Computed values

monoclinic Cd1 S4 Zn1 (space group P2₁/c, monoclinic) / SCAN+rVV10 / average volume per atom: 19.0 Å³/atom